DFT results

When interstitial Ti in amorphous Ta2O5 (mean over sites) is calculated with HSE06 (remark: this method failed its lab check; a learned potential made the glass), the effective correlation energy U (charge +3) is 0.95 eV. We ran HSE06 on the point defect F_{O} in a-Al₂₅Hf₁₂.₅O₆₂.₅ (average over sites) (remark: this method failed its lab check; a learned potential made the glass; only 1 of 6 sites gave a value) and found that its effective correlation energy U (charge 0) is 0.34 eV. We ran HSE06 on S on O's site in amorphous HfO2 (mean over sites) (remark: this method failed its lab check; a learned potential made the glass) and found that its effective correlation energy U (charge +1) is -1.63 eV. We ran HSE06 on the point defect Feᵢ in a-Hf₁₆.₆₇Si₁₆.₆₇O₆₆.₆₇ (average over sites) (remark: this method failed its lab check; a learned potential made the glass) and found that its effective correlation energy U (charge +2) is 3.18 eV and its effective correlation energy U (charge +1) is 1.13 eV. When the point defect Au_{Ga} in a-Ga₄₀O₆₀ (average over sites) is calculated with HSE06 (remark: this method failed its lab check; a learned potential made the glass; only 1 of 6 sites gave a value), the effective correlation energy U (charge 0) is 1.73 eV. When the point defect H_{N} in a-Si₄₂.₈₆N₅₇.₁₄ (at.%) (average over sites) is calculated with HSE06 (remark: this method failed its lab check in oxides; a learned potential made the glass), the effective correlation energy U (charge +1) is -1.10 eV. When the Ni(Ga) defect in a-InGaZnO₄ (average over sites) is calculated with HSE06 (remark: this method failed its lab check; a learned potential made the glass), the effective correlation energy U (charge 0) is 1.20 eV. We ran HSE06 on holes trapped by the film itself in a-Sc₄₀O₆₀ (average over sites) (remark: this method failed its lab check; a learned potential made the glass) and found that its effective correlation energy U (charge +1) is -0.88 eV. When the point defect As_{La} in a-La₄₀O₆₀ (average over sites) is calculated with HSE06 (remark: this method failed its lab check; a learned potential made the glass), the effective correlation energy U (charge +1) is -2.27 eV and the effective correlation energy U (charge 0) is 2.78 eV. We ran HSE06 on the point defect Oᵢ in a-Al₄₀O₆₀ (average over sites) (remark: this method failed its lab check; a learned potential made the glass) and found that its effective correlation energy U (charge 0) is 1.49 eV and its effective correlation energy U (charge -1) is -0.44 eV. When Sb on Si's site in amorphous Si2N2O (mean over sites) is calculated with HSE06 (remark: this method failed its lab check in oxides; a learned potential made the glass), the effective correlation energy U (charge 0) is 0.43 eV. When the point defect Ta_{La} in a-La₂₀Al₂₀O₆₀ (average over sites) is calculated with HSE06 (remark: this method failed its lab check; a learned potential made the glass), the effective correlation energy U (charge +1) is 0.34 eV and the effective correlation energy U (charge 0) is 0.49 eV. When the point defect Se_{O} in a-Zr₃₃.₃₃O₆₆.₆₇ (average over sites) is calculated with HSE06 (remark: this method failed its lab check; a learned potential made the glass; only 3 of 6 sites gave a value), the effective correlation energy U (charge 0) is 2.60 eV. When the point defect Rh_{Ge} in a-Ge₃₃.₃₃O₆₆.₆₇ (average over sites) is calculated with HSE06 (remark: this method failed its lab check; a learned potential made the glass), the effective correlation energy U (charge 0) is 1.70 eV and the effective correlation energy U (charge -1) is 1.66 eV.